Computed values

r2SCAN meta-GGA run on AgTa(AsO4)2 [P-3m1] finished: average Bader charge of Ag = 0.76 e, average Bader charge of Ta = 3.15 e, average Bader charge of As = 2.91 e, average Bader charge of O = -1.22 e
r2SCAN meta-GGA run on TiIrPdCu [F-43m] finished: average Bader charge of Ti = 1.60 e, average Bader charge of Ir = -1.15 e, average Bader charge of Pd = -0.57 e, average Bader charge of Cu = 0.13 e
r2SCAN meta-GGA run on cubic IrRuMnV [F4̄3m] finished: average Bader charge of V = 1.28 e, average Bader charge of Mn = 0.80 e, average Bader charge of Ru = -0.66 e, average Bader charge of Ir = -1.42 e
r2SCAN meta-GGA run on tetragonal RuCoSi [P4/nmm] finished: average Bader charge of Co = -0.12 e, average Bader charge of Ru = -0.35 e, average Bader charge of Si = 0.48 e